{"formula": "In-Ga-Zn oxide (amorphous, 3:2:1 metal atomic ratio)", "case": "O atom (bonded to 2 In and 1 Ga at 1.83 to 2.12 Å), defect-free, quenched sample 2", "xc": "r2SCAN with semicore states", "remark": "such values missed their lab check; a learned potential made the glass", "quadrupole coupling C_Q of ¹⁷O [MHz]": 5.74}
{"formula": "amorphous InGaZnO₄", "case": "O atom (bonded to 2 In, 1 Ga and 1 Zn; to 1 In, 1 Ga and 1 Zn without the defect; 3.99 Å from the defect) at an O vacancy holding one H (charge -1; as H on metal; the missing O was bonded to 1 In, 2 Ga and 1 Zn; nearest metals Ga at 2.0 Å, Zn at 2.0 Å, Ga at 2.2 Å, In at 2.4 Å and Zn at 3.3 Å)", "xc": "HSE06 on r2SCAN geometries", "remark": "such values missed their lab check; a learned potential made the glass; it may ionize in a larger cell; metals trap two of the electrons, and in HSE06 such forms are almost never as stable as charge +1", "quadrupole coupling C_Q of ¹⁷O [MHz]": 3.29}
{"formula": "amorphous In-Zn mixed oxide with a molar In-to-Zn ratio of 1:1", "case": "O atom (bonded to 2 In and 2 Zn; 3.56 Å from the defect) at an O vacancy (charge +2; the missing O was bonded to 1 In and 3 Zn; nearest metals Zn at 1.9 Å, In at 2.1 Å, Zn at 2.2 Å, Zn at 3.1 Å and Zn at 3.2 Å)", "xc": "DFT-r2SCAN", "remark": "such values missed their lab check; a learned potential made the glass", "quadrupole coupling C_Q of ¹⁷O [MHz]": 1.14, "field-gradient asymmetry η": 0.61}
{"formula": "amorphous In-Ga mixed oxide with a molar In-to-Ga ratio of 1:2", "case": "O atom (bonded to 3 Ga; 3.08 Å from the defect) at an O vacancy (charge +2; the missing O was bonded to 1 In and 2 Ga; nearest metals Ga at 1.8 Å, Ga at 2.2 Å, In at 2.7 Å, Ga at 3.5 Å and Ga at 3.5 Å)", "xc": "LAK on r2SCAN geometries", "remark": "such values missed their lab check; a learned potential made the glass; includes a lasting rearrangement of the glass", "quadrupole coupling C_Q of ¹⁷O [MHz]": 4.45}
{"formula": "In-Ga-Zn oxide (amorphous, 1:3:6 metal atomic ratio)", "case": "O atom (bonded to 2 Ga and 1 Zn; 2.51 Å from the defect) at an O vacancy (charge +2; the missing O was bonded to 1 Ga and 3 Zn; nearest metals Zn at 2.0 Å, Zn at 2.5 Å, Zn at 2.7 Å, Ga at 2.8 Å and Ga at 3.1 Å)", "xc": "HSE06 on r2SCAN geometries", "remark": "such values missed their lab check; a learned potential made the glass; includes a lasting rearrangement of the glass", "quadrupole coupling C_Q of ¹⁷O [MHz]": 6.15}
{"formula": "In-Ga-Zn oxide (amorphous, 2:1:2 metal atomic ratio)", "case": "O atom (bonded to 2 In and 1 Zn; to 3 In and 1 Zn without the defect; 3.86 Å from the defect) at an O vacancy holding one H (charge +1; as H on metal; the missing O was bonded to 1 In, 1 Ga and 2 Zn; nearest metals Zn at 2.0 Å, Zn at 2.0 Å, Ga at 2.2 Å, In at 2.9 Å and Zn at 3.1 Å)", "xc": "LAK on r2SCAN geometries", "remark": "such values missed their lab check; a learned potential made the glass; includes a lasting rearrangement of the glass", "quadrupole coupling C_Q of ¹⁷O [MHz]": 4.43}
{"formula": "In-Ga-Zn oxide (amorphous, 2:1:1 metal atomic ratio)", "case": "O atom (bonded to 1 In, 1 Ga and 1 Zn; 1.76 Å from the defect) at interstitial H (charge -1; as a hydroxyl; nearest metals In at 2.5 Å, In at 2.7 Å, Zn at 2.8 Å, Zn at 2.8 Å and In at 2.9 Å)", "xc": "LAK on r2SCAN geometries", "remark": "such values missed their lab check; a learned potential made the glass; the structure isn't a minimum in HSE06; metals trap two of the electrons, and in HSE06 such forms are almost never as stable as charge +1; includes a lasting rearrangement of the glass; the sign means little, as η is near 1", "quadrupole coupling C_Q of ¹⁷O [MHz]": 4.11}
{"formula": "In-Ga-Zn oxide (amorphous, 5:1:3 metal atomic ratio)", "case": "O atom (bonded to 2 In, 1 Ga and 1 Zn; 3.07 Å from the defect) at an O vacancy (charge 0; the missing O was bonded to 1 Ga and 2 Zn; nearest metals Ga at 1.6 Å, Zn at 1.7 Å, Zn at 1.7 Å, Zn at 3.0 Å and Zn at 3.2 Å)", "xc": "LAK on r2SCAN geometries", "remark": "such values missed their lab check; a learned potential made the glass", "quadrupole coupling C_Q of ¹⁷O [MHz]": 2.95}
{"formula": "In-Ga-Zn oxide (amorphous, 2:1:3 metal atomic ratio)", "case": "O atom (bonded to 3 In and 1 Ga; to 2 In and 1 Ga without the defect; 2.64 Å from the defect) at an O vacancy (charge 0; the missing O was bonded to 1 In, 1 Ga and 2 Zn; nearest metals Zn at 1.7 Å, In at 1.7 Å, Ga at 2.0 Å, Zn at 2.4 Å and Zn at 3.5 Å)", "xc": "DFT-r2SCAN", "remark": "such values missed their lab check; a learned potential made the glass; it may ionize in a larger cell; includes a lasting rearrangement of the glass", "quadrupole coupling C_Q of ¹⁷O [MHz]": 3.07, "field-gradient asymmetry η": 0.20}
{"formula": "amorphous In-Ga mixed oxide with a molar In-to-Ga ratio of 1:1", "case": "O atom (bonded to 2 In and 1 Ga; 3.20 Å from the defect) (the higher in coupling of 2 such) at an O vacancy (charge 0; the missing O was bonded to 2 In and 1 Ga; nearest metals In at 1.6 Å, In at 1.8 Å, Ga at 2.2 Å, Ga at 3.6 Å and Ga at 3.7 Å)", "xc": "HSE06 on r2SCAN geometries", "remark": "such values missed their lab check; a learned potential made the glass", "quadrupole coupling C_Q of ¹⁷O [MHz]": 6.46}
{"formula": "amorphous Ga-Zn mixed oxide with a molar Ga-to-Zn ratio of 1:5", "case": "O atom (bonded to 4 Zn; 3.14 Å from the defect) at interstitial H (charge -1; as a hydroxyl; nearest metals Ga at 2.4 Å, Zn at 2.5 Å, Zn at 2.5 Å, Zn at 2.6 Å and Zn at 3.0 Å)", "xc": "LAK on r2SCAN geometries", "remark": "such values missed their lab check; a learned potential made the glass; it may ionize in a larger cell; metals trap two of the electrons, and in HSE06 such forms are almost never as stable as charge +1; includes a lasting rearrangement of the glass", "quadrupole coupling C_Q of ¹⁷O [MHz]": 1.47}
{"formula": "In-Ga-Zn oxide (amorphous, 10:1:1 metal atomic ratio)", "case": "O atom (bonded to 3 In and 1 Zn; 3.42 Å from the defect) at an O vacancy (charge +2; the missing O was bonded to 3 In; nearest metals In at 2.4 Å, In at 2.6 Å, In at 2.9 Å, In at 2.9 Å and Zn at 3.2 Å)", "xc": "HSE06 on r2SCAN geometries", "remark": "such values missed their lab check; a learned potential made the glass", "quadrupole coupling C_Q of ¹⁷O [MHz]": -2.37}
{"formula": "In-Ga-Zn oxide (amorphous, 3:1:2 metal atomic ratio)", "case": "O atom (bonded to 3 In and 1 Zn at 1.99 to 2.20 Å), defect-free, quenched sample 1", "xc": "r2SCAN with semicore states", "remark": "such values missed their lab check; a learned potential made the glass", "quadrupole coupling C_Q of ¹⁷O [MHz]": -1.84}
{"formula": "amorphous In-Ga mixed oxide with a molar In-to-Ga ratio of 2:1", "case": "O atom (bonded to 2 In and 1 Ga at 1.81 to 2.15 Å), defect-free, quenched sample 1", "xc": "DFT-r2SCAN", "remark": "such values missed their lab check; a learned potential made the glass", "quadrupole coupling C_Q of ¹⁷O [MHz]": 6.17, "field-gradient asymmetry η": 0.13}
{"formula": "amorphous In₂O₃", "case": "O atom (bonded to 4 In at 2.09 to 2.32 Å) (the lower in coupling of 2 such), defect-free, quenched sample 2", "xc": "DFT-r2SCAN", "remark": "such values missed their lab check; a learned potential made the glass", "quadrupole coupling C_Q of ¹⁷O [MHz]": -2.02, "field-gradient asymmetry η": 0.32}
{"formula": "amorphous Ga-Zn mixed oxide with a molar Ga-to-Zn ratio of 1:1", "case": "O atom (bonded to 1 Ga and 3 Zn at 1.89 to 2.08 Å), defect-free, quenched sample 1", "xc": "LAK on r2SCAN geometries", "remark": "such values missed their lab check; a learned potential made the glass; the sign means little, as η is near 1", "quadrupole coupling C_Q of ¹⁷O [MHz]": -2.96}